Calculated properties

Q: What does PBE give for neutral antisite Si on the Co sublattice in spinel Co2SiO4 (28-atom cell)?
A: The spin polarization ratio near the Fermi energy is -99.85 %, the M_tot per cell is 19 μB and the maximum atom-resolved spin moment is 2.464 μB.

Q: What does LDA give for the Mn2NiAu(110) surface (space group P4/mmm) (6.3 Å film) (remark: doubtful)?
A: The spin polarization ratio near the Fermi energy is -42.56 %.

Task: estimate the LDA result for the Fe2CoAu(110) surface (space group Pmmm) (8.7 Å film) (remark: doubtful).
Answer: spin polarization ratio near the Fermi energy -76.36 %

Task: estimate the PBE result for the B2 CoFe(110) surface (12.1 Å film).
Answer: spin polarization ratio near the Fermi energy -52.82 % and maximum atom-resolved spin moment 2.907 μB

Q: What does PBEsol give for a (110) thin film of CoAgAl2 (about 8 Å thick (on the ordered crystal's own axes)) (remark: doubtful)?
A: The spin polarization ratio near the Fermi energy is -5.40 %.

Q: What does PBE give for the (110) surface of L10 NiFe (space group P4/mmm) (7.0 Å film) (remark: doubtful)?
A: The spin polarization ratio near the Fermi energy is -65.61 %.

Q: What does PBEsol give for the RhCu(11-20) surface (space group P-6m2) (5.3 Å film) (remark: doubtful)?
A: The spin polarization ratio near the Fermi energy is -25.03 % and the maximum atom-resolved spin moment is 0.767 μB.

Task: estimate the PBEsol result for a (111) film of MnNi3 (about 8 Å thick, with Co for the outermost Ni).
Answer: spin polarization ratio near the Fermi energy -32.23 % and maximum atom-resolved spin moment 3.195 μB